DFT results

crystal & space group & method & average nearest-neighbor distance around Ag (CN = 10) [Å] & average nearest-neighbor distance around Cu (CN = 10) [Å] \\
\hline
CuAg₅Sn₂Sb₂ & Pm & GGA-PBEsol & 2.940 & 2.844 \\